Simulation summary

r2SCAN meta-GGA gives 4H-SiC (P63mc) with Ti on 2.78% of the C sites (1.3×10²¹ cm⁻³) (periodic array of neutral dopants, site beside 4 Si (quasi-cubic), at the undoped r2SCAN lattice, site symmetry m, no spin-orbit coupling) (remark: not checked against measurements) a mean energy of the Ti d level in the conduction band (above the valence band edge) of 3.08 eV, a bottom of the Ti d level in the conduction band (above the valence band edge) of 2.72 eV, a top of the Ti d level in the conduction band (above the valence band edge) of 4.29 eV, a filling of the Ti d level in the conduction band of 0.0 % and a share on Ti of the Ti d level in the conduction band of 47 %.